1. bare TiN(100) surface, reaction [C6H6N]* + CCTBA → [C6H6N]Co2(CO)5(C6H10)* + CO (CCTBA = dicobalt hexacarbonyl tert-butylacetylene) at a full inhibitor layer of aniline (bound by aniline → C6H6N* + ½ H2; 4.5 per nm²), less one molecule per cell,, cell footprint 1.78 nm², gas pressure set to 10 Pa: transition-state theory on optB88-vdW//r2SCAN+rVV10 (remark: not checked against measurements; from a constrained structure, not a true saddle; with estimated vibrations) Ea(from adsorbed state, 250 °C) in the Arrhenius rate law 2.75 eV, log10 of the forward rate constant from the adsorbed state (s⁻¹) at 250 °C -13.6, decadic logarithm of the reaction probability per incident molecule at 250 °C -23.2
2. clean (110) surface of molybdenum, reaction Mo(CO)6 → Mo(CO)5* + CO* at a full inhibitor layer of octylphosphonic acid (bound by OctPO3H2 → PC8H18O3* + ½ H2; 5.9 per nm²), less one molecule per cell,, cell footprint 1.54 nm², gas pressure set to 10 Pa: transition-state theory on optB88-vdW//r2SCAN+rVV10 (remark: not checked against measurements; from a constrained structure, not a true saddle; other bonds change too; the inhibitors move aside, over an unknown barrier; the reference layer relaxed to a lower form; the top may be a constrained point on the way into the layer; with estimated vibrations) Ea(from adsorbed state, 250 °C) in the Arrhenius rate law 4.88 eV, log10 of the forward rate constant from the adsorbed state (s⁻¹) at 250 °C -38.0, decadic logarithm of the reaction probability per incident molecule at 250 °C -48.1
3. hydroxylated monoclinic ZrO2(-111), with 4.5 bridging OH per nm², carrying the product of Ru(C6H6)(chd) → Ru(C6H6)* + chd, reaction Ru(C6H6)* + H2 → RuH(C6H6·H)*, cell footprint 1.33 nm², gas pressure set to 10 Pa: transition-state theory on HSE06-D3(BJ)//r2SCAN+rVV10 (remark: not checked against measurements; a lower path may exist; with estimated vibrations) Ea(from adsorbed state, 250 °C) in the Arrhenius rate law 0.41 eV, log10 of the forward rate constant from the adsorbed state (s⁻¹) at 250 °C 7.9, log₁₀ of the forward reaction rate per surface site (s⁻¹) at 250 °C, back reaction ignored -0.1
4. clean (0001) surface of ruthenium, reaction NiCp2 → C10H9Ni* + H* (by C-H scission; NiCp2 = bis(cyclopentadienyl)nickel) at a full inhibitor layer of aniline (bound by aniline → C6H6N* + ½ H2; 1.9 per nm²), less one molecule per cell,, cell footprint 1.57 nm², gas pressure set to 10 Pa: transition-state theory on rev-vdW-DF2//r2SCAN+rVV10 (remark: not checked against measurements; a higher saddle may lie on the way; with estimated vibrations) Ea(from adsorbed state, 250 °C) in the Arrhenius rate law 0.32 eV, log10 of the forward rate constant from the adsorbed state (s⁻¹) at 250 °C 10.0, log10 of the reverse rate constant in s⁻¹ at 250 °C 7.0, decadic logarithm of the reaction probability per incident molecule at 250 °C 0.0
5. β-Si3N4(0001) with 6.0 OH and 6.0 NH per nm², carrying the product of O-H* + Mo(PhEt)2 → O-Mo(PhEt)(PhEt·H)*, reaction Mo(PhEt)(PhEt·H)* + H2 → MoH(PhEt)(PhEt·H)* + H* (with that H on an atom that held the fragment), cell footprint 1.50 nm², gas pressure set to 10 Pa: transition-state theory on r2SCAN+rVV10 (remark: not checked against measurements; a lower path may exist; the reference surface relaxed to a lower form; the slab has a lower form; the surface rearranged as it relaxed) Ea(from adsorbed state, 250 °C) in the Arrhenius rate law 0.98 eV, log10 of the frequency factor for reaction of the adsorbed molecule in s⁻¹ at 250 °C 10.8, log10 of the forward rate constant from the adsorbed state (s⁻¹) at 250 °C 1.4, log₁₀ of the forward reaction rate per surface site (s⁻¹) at 250 °C, back reaction ignored -6.4
6. clean (111) surface of copper, reaction Mn(iPr-amd)2 → C16H33MnN4* + H* (by C-H scission; Mn(iPr-amd)2 = bis(N,N'-diisopropylacetamidinato)manganese), cell footprint 1.48 nm², gas pressure set to 10 Pa: transition-state theory on rev-vdW-DF2//r2SCAN+rVV10 (remark: this method missed its lab check on sticking probabilities; crowded by its periodic images; the adsorbed molecule has a nearly broken bond; with estimated vibrations) Ea(from adsorbed state, 250 °C) in the Arrhenius rate law 1.09 eV, log10 of the forward rate constant from the adsorbed state (s⁻¹) at 250 °C 4.6
7. bare TaN(100) (cubic, distorted), reaction Hf(NEtMe)4 → C12H31HfN4* + H* (by C-H scission, on the surface's metal atoms; Hf(NEtMe)4 = tetrakis(ethylmethylamido)hafnium), cell footprint 1.54 nm², gas pressure set to 10 Pa: transition-state theory on r2SCAN+rVV10 (remark: this method missed its lab check on sticking probabilities; a structure isn't fully relaxed; the ideal slab's distortion is peculiar to this cell; with estimated vibrations) Ea(from adsorbed state, 250 °C) in the Arrhenius rate law 0.97 eV, log10 of the frequency factor for reaction of the adsorbed molecule in s⁻¹ at 250 °C 13.0, log10 of the forward rate constant from the adsorbed state (s⁻¹) at 250 °C 3.7, log10 of the reverse rate constant in s⁻¹ at 250 °C -6.6, decadic logarithm of the reaction probability per incident molecule at 250 °C 0.0
8. a-HfO₂ with a surface OH coverage of 6.7 per nm², reaction Hf(NMe2)4 → HfC8H24N4(H)* (in which the surface's O-H bond parts, with what it took from the surface in brackets; Hf(NMe2)4 = tetrakis(dimethylamido)hafnium) at a full inhibitor layer of butyl(dimethylamino)dimethylsilane (bound by SiMe2(nBu)(NMe2) + H* → SiC6H15* + C2H7N; 2.5 per nm²), cell footprint 1.19 nm², gas pressure set to 10 Pa: transition-state theory on r2SCAN+rVV10 (remark: not checked against measurements; one patch of a glass that a learned potential made; with estimated vibrations) Ea(from adsorbed state, 250 °C) in the Arrhenius rate law 1.32 eV, log10 of the frequency factor for reaction of the adsorbed molecule in s⁻¹ at 250 °C 9.9, log10 of the forward rate constant from the adsorbed state (s⁻¹) at 250 °C -2.8, log₁₀ of the forward reaction rate per surface site (s⁻¹) at 250 °C, back reaction ignored -11.9
9. clean (0001) surface of cobalt, reaction Mo(NtBu)2(NMe2)2 → Mo(NtBu)(NMe2)2* + NtBu* (Mo(NtBu)2(NMe2)2 = bis(tert-butylimido)bis(dimethylamido)molybdenum), cell footprint 1.47 nm², gas pressure set to 10 Pa: transition-state theory on optB88-vdW//r2SCAN+rVV10 (remark: r2SCAN+rVV10 missed its lab check on sticking probabilities; a higher saddle may lie on the way) Ea(from adsorbed state, 250 °C) in the Arrhenius rate law 0.09 eV, log10 of the forward rate constant from the adsorbed state (s⁻¹) at 250 °C 11.2, log10 of the reverse rate constant in s⁻¹ at 250 °C -0.7, decadic logarithm of the reaction probability per incident molecule at 250 °C 0.0
10. a-SiO₂ with a surface OH coverage of 4.1 per nm², reaction [C8H17O3P]H* + HfCp(NMe2)3 → [C8H17O3P]Hf(C5H5)(NMe2)2* + HNMe2 (HfCp(NMe2)3 = (cyclopentadienyl)tris(dimethylamido)hafnium) at a full inhibitor layer of octylphosphonic acid (bound by OctPO3H2 + OH* → PC8H18O3* + H2O; 4.1 per nm²), cell footprint 1.45 nm², gas pressure set to 10 Pa: transition-state theory on r2SCAN+rVV10 (remark: not checked against measurements; from a constrained structure, not a true saddle; one patch of a glass that a learned potential made; the slab has a lower form; with estimated vibrations) Ea(from adsorbed state, 250 °C) in the Arrhenius rate law 4.56 eV, log10 of the forward rate constant from the adsorbed state (s⁻¹) at 250 °C -33.7, decadic logarithm of the reaction probability per incident molecule at 250 °C -47.3
11. bare W(110), reaction CHO2* + H2 → HCOOH + H* at a full inhibitor layer of HCOOH (bound by HCOOH → CHO2* + ½ H2; 7.4 per nm²), 1.48 nm² cell, gas at 10 Pa: transition-state theory on r2SCAN+rVV10 (remark: this method missed its lab check on layers' densities and losses; a higher saddle may lie on the way) Ea(from adsorbed state, 250 °C) in the Arrhenius rate law 0.91 eV, log10 of the frequency factor for reaction of the adsorbed molecule in s⁻¹ at 250 °C 11.7, log10 of the forward rate constant from the adsorbed state (s⁻¹) at 250 °C 2.9, log10 of the reverse rate constant in s⁻¹ at 250 °C 12.7, decadic logarithm of the reaction probability per incident molecule at 250 °C -16.3
12. AlN(0001), with NH2 on three in four of the top Al atoms and NH3 on the rest, carrying the product of N-H* + Ru(EtCp)(dmpd) → N-Ru(EtCp)* + Hdmpd, reaction Ru(EtCp)* + H2 → RuH* + EtCpH, cell footprint 1.00 nm², gas pressure set to 10 Pa: transition-state theory on r2SCAN+rVV10 (remark: not checked against measurements; a lower path may exist; a structure isn't fully relaxed; the polar slab has an unscreened field; the precursor's own reaction is doubtful; the saddle covers only part of the step; the saddle may be that of another motion) Ea(from adsorbed state, 250 °C) in the Arrhenius rate law 2.07 eV, log10 of the frequency factor for reaction of the adsorbed molecule in s⁻¹ at 250 °C 11.9, log10 of the forward rate constant from the adsorbed state (s⁻¹) at 250 °C -8.1, log10 of the reverse rate constant in s⁻¹ at 250 °C 5.6, log₁₀ of the forward reaction rate per surface site (s⁻¹) at 250 °C, back reaction ignored -14.5
13. H-passivated Si(100)-2×1 with each dimer atom bonded to one H, reaction C4H10O3P* + H2O → BuPO3H2 + OH* at a full inhibitor layer of butylphosphonic acid (bound by BuPO3H2 + H* → PC4H10O3* + H2; 5.1 per nm²), cell footprint 1.18 nm², gas pressure set to 10 Pa: transition-state theory on rev-vdW-DF2//r2SCAN+rVV10 (remark: r2SCAN+rVV10 missed its lab check on layers' densities and losses) Ea(from adsorbed state, 250 °C) in the Arrhenius rate law 0.87 eV, log10 of the forward rate constant from the adsorbed state (s⁻¹) at 250 °C 3.5, log10 of the reverse rate constant in s⁻¹ at 250 °C 0.5, Ea for desorption of the gaseous product (Arrhenius, 250 °C) 1.13 eV, log10 of the desorption rate constant of the gaseous product in s⁻¹ at 250 °C 9.9, decadic logarithm of the reaction probability per incident molecule at 250 °C -10.1
14. a-InGaZnO₄ with a surface OH coverage of 6.9 per nm², reaction Ru(dmbd)(CO)3 → RuC9H10O3* (in which its C bonds to the surface's O; Ru(dmbd)(CO)3 = tricarbonyl(2,3-dimethylbutadiene)ruthenium), cell footprint 1.16 nm², gas pressure set to 10 Pa: transition-state theory on rev-vdW-DF2//r2SCAN+rVV10 (remark: this method missed its lab check on sticking probabilities; one patch of a glass that a learned potential made; the slab has a lower form; with estimated vibrations) Ea(from adsorbed state, 250 °C) in the Arrhenius rate law 0.88 eV, log10 of the forward rate constant from the adsorbed state (s⁻¹) at 250 °C 3.2, log10 of the reverse rate constant in s⁻¹ at 250 °C 6.7, log₁₀ of the forward reaction rate per surface site (s⁻¹) at 250 °C, back reaction ignored -4.7
15. wz-CoO(0001) with 5.7 bridging OH nm⁻², as a model of the native oxide on cobalt, reaction O-H* + MoO2Cl2 → O-MoO2Cl* + HCl at a full inhibitor layer of 3-hexyne (bound by hexyne + H* → C6H11*; 2.8 per nm²), cell footprint 1.40 nm², gas pressure set to 10 Pa: transition-state theory on optB88-vdW//r2SCAN+rVV10 (remark: not checked against measurements; a higher saddle may lie on the way; an unconfirmed saddle; this method nearly closes the oxide's gap; with estimated vibrations) Ea(from adsorbed state, 400 °C) in the Arrhenius rate law 1.22 eV, log10 of the forward rate constant from the adsorbed state (s⁻¹) at 400 °C 2.8, decadic logarithm of the reaction probability per incident molecule at 400 °C -9.9
16. amorphous MoO3 with 4.1 OH per nm² (a model of molybdenum's native oxide), reaction O-H* + Ru(tmm)(CO)3 → O-Ru(CO)3(tmm·H)* (Ru(tmm)(CO)3 = tricarbonyl(trimethylenemethane)ruthenium) at a full inhibitor layer of pyridine (bound by pyridine → C5H4N* + H*; 2.0 per nm²), less one molecule per cell,, 1.46 nm² cell, gas at 10 Pa: transition-state theory on optB88-vdW//r2SCAN+rVV10 (remark: not checked against measurements; a structure isn't fully relaxed; from a constrained structure, not a true saddle; one patch of a glass that a learned potential made; with estimated vibrations) Ea(from adsorbed state, 250 °C) in the Arrhenius rate law 0.67 eV, log10 of the forward rate constant from the adsorbed state (s⁻¹) at 250 °C 6.7, log10 of the reverse rate constant in s⁻¹ at 250 °C 4.9, log₁₀ of the forward reaction rate per surface site (s⁻¹) at 250 °C, back reaction ignored 1.1
17. O-Mo(PhEt)(PhEt·H)*-modified a-Al₂O₃ (7.2 OH per square nanometre), the chemisorbed product of O-H* + Mo(PhEt)2 → O-Mo(PhEt)(PhEt·H)*, reaction Mo(PhEt)(PhEt·H)* + H2 → MoH(PhEt)* + PhEt·H2, cell footprint 2.22 nm², gas pressure set to 10 Pa: transition-state theory on optB88-vdW//r2SCAN+rVV10 (remark: not checked against measurements; a lower path may exist; a spin crossing wasn't calculated; a structure isn't fully relaxed; an unconfirmed saddle; its electronic state is in doubt; one patch of a glass that a learned potential made; the saddle may be that of another motion; the slab has a lower form; with estimated vibrations) Ea(from adsorbed state, 250 °C) in the Arrhenius rate law 1.37 eV, log10 of the forward rate constant from the adsorbed state (s⁻¹) at 250 °C -1.3, log10 of the reverse rate constant in s⁻¹ at 250 °C 9.7, decadic logarithm of the reaction probability per incident molecule at 250 °C -16.3
18. Cu2O(100) with 5.6 bridging OH per nm² (a model of copper's native oxide), carrying the product of O-H* + Mo(NtBu)2(NMe2)2 → O-Mo(NtBu)2(NMe2)* + HNMe2, reaction Mo(NtBu)2(NMe2)* + H2 → MoH(NtBu)2* + HNMe2, 1.43 nm² cell, gas at 10 Pa: transition-state theory on rev-vdW-DF2//r2SCAN+rVV10 (remark: not checked against measurements; a higher saddle may lie on the way; an approximate top, which may be no true saddle) Ea(from adsorbed state, 250 °C) in the Arrhenius rate law 0.86 eV, log10 of the forward rate constant from the adsorbed state (s⁻¹) at 250 °C 2.2, log10 of the reverse rate constant in s⁻¹ at 250 °C 7.6, decadic logarithm of the reaction probability per incident molecule at 250 °C -11.0
19. GaN(0001), with OH on three in four of the top Ga atoms and H2O on the rest, reaction O-H* + HfCl4 → O-HfCl3* + HCl, 1.05 nm² cell, gas at 10 Pa: transition-state theory on ωB97M-V//r2SCAN+rVV10 (remark: r2SCAN+rVV10 missed its lab check on sticking probabilities; a lower path may exist; includes a surface proton's move; other bonds change too; the polar slab has an unscreened field; the slab has a lower form) Ea(from adsorbed state, 250 °C) in the Arrhenius rate law 0.26 eV, log10 of the forward rate constant from the adsorbed state (s⁻¹) at 250 °C 9.9
20. bare NiAl(110) surface, reaction Ru(EtCp)2 → C14H17Ru* + H* (by C-H scission; Ru(EtCp)2 = bis(ethylcyclopentadienyl)ruthenium) at a full inhibitor layer of aniline (bound by aniline → C6H6N* + ½ H2; 4.3 per nm²), cell footprint 0.92 nm², gas pressure set to 10 Pa: transition-state theory on r2SCAN+rVV10 (remark: not checked against measurements; from a constrained structure, not a true saddle; with estimated vibrations) Ea(from adsorbed state, 250 °C) in the Arrhenius rate law 3.76 eV, log10 of the frequency factor for reaction of the adsorbed molecule in s⁻¹ at 250 °C 14.0, log10 of the forward rate constant from the adsorbed state (s⁻¹) at 250 °C -22.2, decadic logarithm of the reaction probability per incident molecule at 250 °C -34.2
21. W native oxide, modeled as a-WO₃ with 4.1 OH/nm², reaction C5H13O2Si* + H2O → C5H14O3Si + H* at a full inhibitor layer of trimethoxy(propyl)silane (bound by Si(nPr)(OMe)3 + H* → SiC5H13O2* + CH4O; 2.0 per nm²), cell footprint 1.46 nm², gas pressure set to 10 Pa: transition-state theory on optB88-vdW//r2SCAN+rVV10 (remark: r2SCAN+rVV10 missed its lab check on layers' densities and losses; one patch of a glass that a learned potential made) Ea(from adsorbed state, 250 °C) in the Arrhenius rate law 0.97 eV, log10 of the forward rate constant from the adsorbed state (s⁻¹) at 250 °C 1.2, log10 of the reverse rate constant in s⁻¹ at 250 °C 2.8, Ea for desorption of the gaseous product (Arrhenius, 250 °C) 1.30 eV, log10 of the desorption rate constant of the gaseous product in s⁻¹ at 250 °C 6.9, decadic logarithm of the reaction probability per incident molecule at 250 °C -11.3